compound, symmetry, system, theory, remark, energy of substitution [eV]
orthorhombic SnSi3CGe3, "Pmm2, #25", "boron substituting for carbon, 1 in 4", DFT (PBEsol), -, -1.0
tetragonal Cs2TeI4, "I4/mmm, #139", "antimony substituting for tellurium, 1 in 4", r2SCAN+D3(BJ), doubtful: it includes the strain energy of another functional's geometry, 0.0
tetragonal MgLa3In12, "P4/mmm, #123", "barium substituting for lanthanum (site 1 of 2), 1 in 6", DFT (PBEsol), -, 1.0
hexagonal Nb2BGe, "P6_3/mmc, #194", "zinc substituting for germanium, 1 in 8", r2SCAN meta-GGA, doubtful, 0.9
Rh, Fm-3m, "Pb substituting for Rh, 1 in 27", HSE06 hybrid DFT, -, 0.6
beta-Ge3N4, P63/m, "Zn substituting for Ge, 1 in 18", DFT-LDA, doubtful: it includes the strain energy of another functional's geometry, 3.5
LiBa2PtO6, Fm-3m, "Cu substituting for Pt, 1 in 4", r2SCAN meta-GGA, -, 3.1
L12 Fe3Pt, Pm-3m, "Si substituting for Pt, 1 in 8", PET-OMat-S (machine-learned potential), -, -0.4
trigonal Sc2Se, "P-3m1, #164", "tellurium substituting for selenium, 1 in 9", r2SCAN+SOC, doubtful: it includes the strain energy of another functional's geometry, 1.6
3R-silver indium oxide, -, "lutetium substituting for indium, 1 in 7", DFT (PBEsol), -, -4.6
monoclinic Cs4HCl2Br, "P2/m, #10", "barium substituting for cesium (next to 2 Br, 3 Cl and 1 H), 1 in 16", r2SCAN meta-GGA, -, 0.8
zinc-blende HgSe, F-43m, "Be substituting for Hg, 1 in 16", vdW-DF3-opt1, -, -1.1